Computed values

r2SCAN predicts that I trapped at a vacancy of Ru in RuSi (space group Pm-3m) (remark: not checked against measurements; the small cell strains the interstitial, raising its energy) has a log10 of the vacancy concentration per host atom required to trap 50% of the I at 100 °C of -64.9, a log10 of the vacancy concentration per host atom required to trap 50% of the I at 400 °C of -35.6 and a log10 of the vacancy concentration per host atom required to trap 50% of the I at 800 °C of -22.1.